Task: estimate the r2SCAN+rVV10 result for Ag2GaTe3 in Cc, no. 9.
Answer: volume 30.2 Å³ per atom

Task: estimate the r2SCAN+U+rVV10 result for Cs3NiCl7 in P4/mbm.
Answer: volume 29.9 Å³ per atom

Q: What does r2SCAN give for TiTaNb3 in C2/m, no. 12?
A: The volume is 17.8 Å³ per atom.

Task: estimate the r2SCAN result for HfTi2Ni2Pd2As4 in Pm, no. 6.
Answer: volume 16.0 Å³ per atom

Task: estimate the r2SCAN result for Y4Mg5Ni2 in P2/m, no. 10.
Answer: volume 24.4 Å³ per atom

Task: estimate the r2SCAN result for Ce2ThPu3P6 in C2/m.
Answer: volume 24.5 Å³ per atom

Task: estimate the r2SCAN+rVV10 result for C22H42Si2 in P-1.
Answer: volume 8.3 Å³ per atom

Q: What does r2SCAN give for Ba4CuZn2Si20 in Ama2, no. 40?
A: The volume is 20.8 Å³ per atom.

Task: estimate the r2SCAN+rVV10 result for La2GeTe in R3m, no. 160.
Answer: volume 32.9 Å³ per atom

Task: estimate the r2SCAN+U result for KTl2NpBr6 in P21/c.
Answer: volume 37.4 Å³ per atom

Task: estimate the r2SCAN result for NbWFe4 in F-43m, no. 216.
Answer: volume 13.2 Å³ per atom

Task: estimate the r2SCAN result for RbH2AsO4 in Fdd2.
Answer: volume 14.3 Å³ per atom